Computed values

CsSrCaO6I (space group R3) was studied in r2SCAN, where its cell volume per atom equals 17 Å³/atom.

MnBi2Se4 (space group I41/amd) was studied in PBEsol+DMFT, where its largest screened d-shell local moment in the paramagnetic phase equals 4.727 μB and its maximum short-time (τ = 0) d-shell moment equals 4.758 μB.

Within r2SCAN, a neutral Sr-on-La antisite in SrLaGe4 (space group I-4m2) (30-atom cell) is found to have a density of states N(E) averaged over approximately E_F ± 0.4 eV of 0.299 states/eV per atom.

The (100) surface of HfTi2C (space group Cmmm) (6.9 Å film) was studied in r2SCAN+SOC, where its calculated energy band gap equals 0.0 eV.

Within LDA, Al₃Ti₂Hf₄C₃ (space group C2/c, monoclinic) is found to have a density of states N(E) averaged over approximately E_F ± 0.4 eV of 0.388 states/eV per atom.

When undoped SiO2 (hexagonal, P3121) is measured, the band gap is 8.9 eV (direct). Within optPBE-vdW, Ag incorporated on the Si sublattice in SiO₂ (space group Im3̄m, cubic) (substitution level 1/8) is found to have a calculated widest band gap in the vicinity of the Fermi level of 3.767 eV and a calculated gap between the highest occupied and lowest unoccupied levels of 0.000 eV.

La₂PoTe (space group P4/mmm, tetragonal) was studied in rev-vdW-DF2, where its K_0 equals 55 GPa.

A neutral Au-site vacancy (7-fold site) in In₃Au₃Sr (space group Pmmn, orthorhombic) (28 atoms per supercell) was studied in PBEsol (remark: doubtful), where its density of states N(E) averaged over approximately E_F ± 0.4 eV equals 0.407 states/eV per atom.

Pb₂IrNaO₆ (space group R3, rhombohedral) was studied in rMS-RPBEl, where its density of states N(E) averaged over approximately E_F ± 0.4 eV equals 0.384 states/eV per atom.

Within PET-OMat-S (machine-learned potential), CoAl₄NiPt₄ (space group Amm2, orthorhombic) is found to have a cell volume per atom of 14 Å³/atom.

Within r2SCAN+SOC, the (101) PdIr₄Nb₅ surface (space group P4/mmm, tetragonal) (t_film = 5.6 Å) is found to have a workfunction of 4.2 eV.

Within PBEsol, the (0001) CmCl₃ surface (space group P6₃/m, hexagonal) (t_film = 10.3 Å) is found to have a magnetization M of 1.8 μ_B/atom.